Computed values

GGA-PBEsol run on CaPb2O2Cl2, sheet finished: EA = 3.02 eV
GGA-PBEsol run on WSTe, neutral antisite Te on the W sublattice (TeW) (12-fold site) in a sheet, 36-atom supercell (remark: doubtful: the cell isn't fully relaxed) finished: EA = 4.55 eV
GGA-PBEsol run on orthorhombic perovskite bismuth indate (0 1 0) (space group No. 33), 5.6 Å thick film finished: EA = 2.64 eV
GGA-PBEsol run on monoclinic ordered In0.5Al0.5Se (0 1 0) (space group No. 9), 13.0 Å thick film finished: EA = 3.73 eV